Task: estimate the r²SCAN result for a freestanding sheet of SnTiTe$_{4}$.
Answer: near-Fermi-level density of states (DOS, window half-width ≈ 0.2 eV) 0.319 states/eV per atom

Task: estimate the SCAN result for SbNbS$_{4}$ (P3m1) (on the lattice of SbVS4).
Answer: near-Fermi-level density of states (DOS, window half-width ≈ 0.2 eV) 0.574 states/eV per atom